compound & symmetry & system & method & ΔHf [eV atom⁻¹] \\
\hline
TiNbAl2 & P4/mmm & 1 + 1 superlattice & RPA@r²SCAN & -0.37 \\
Ag1 Cu1 In1 Sc1 & F-43m & - & PET-MAD-S 1.6 (machine-learned potential) & -0.31 \\